First-principles data

| compound | symmetry | functional | result |
|---|---|---|---|
| PdNiLa$_{2}$O$_{6}$ | No. 14 | HSE06 | calculated band gap 2.83 eV |
| Ca2LaPd | Pnma | r²SCAN | Ca 3d partial density of states at the Fermi level per eV per Ca atom 0.51; La 5d partial density of states at the Fermi level per eV per La atom 1.79; La 4f partial density of states at the Fermi level per eV per La atom 0.098; Pd 4d partial density of states at the Fermi level per eV per Pd atom 0.11 |
| Cu$_{6}$TiSc$_{5}$ | No. 71 | r²SCAN | 450 nm reflectance 34 %; 550 nm reflectance 39 %; 633 nm reflectance 48 %; 650 nm reflectance 50 % |
| LaRuC2 | Cmcm | r²SCAN | formation enthalpy -0.27 eV atom⁻¹ |
| IrCo$_{3}$ | No. 139 | r²SCAN | λ$_{dip}$ (reflectance) 460 nm; minimum reflectance of the dip 59 % |
| Ca$_{2}$SrF$_{7}$ | No. 8 | r²SCAN shifted to the HSE06 gap | principal refractive index at 589 nm (axis inclined 24° to c) 1.49; index of refraction along b at a wavelength of 589 nm 1.50; index of refraction at 27° to the a-axis for a wavelength of 589 nm 2.14 |
| Tl$_{8}$Br$_{3}$Cl$_{4}$ | No. 12 | r²SCAN+rVV10 | atomic volume 34.8 Å³ per atom |
| Ta$_{3}$HfC$_{2}$ | No. 164 | r²SCAN | modulus of rigidity 140 GPa; E 349 GPa; transverse contraction ratio 0.25; crystallographic density D$_{x}$ 14.4 g/cm^3; modulus of hydrostatic compression 233 GPa; universal anisotropic index 1.0 |
| Sb$_{4}$O$_{10}$SH$_{2}$ | No. 29 | r²SCAN | formation enthalpy -1.37 eV atom⁻¹ |
| ScSrNaCl$_{6}$ | No. 163 | r²SCAN+rVV10 | energy offset between the first and second valence bands 0.03 eV |
| C$_{4}$H$_{9}$NO$_{2}$ | No. 15 | r²SCAN+SOC | valence-band spin splitting 0.00 meV; spin-splitting coefficient α$_{VB}$ 0.00 eV Å; CB spin splitting 0.00 meV; k-linear conduction-band spin-splitting coefficient 0.00 eV Å |
| C$_{2}$H$_{18}$CdN$_{2}$O$_{12}$S$_{2}$ | No. 2 | r²SCAN+rVV10 shifted to the HSE06 gap | refractive index at 589 nm for light polarized at 17° to b 1.54; index of refraction at 37° to the a-axis for a wavelength of 589 nm 1.56; principal refractive index at 589 nm (axis inclined 26° to c) 1.56 |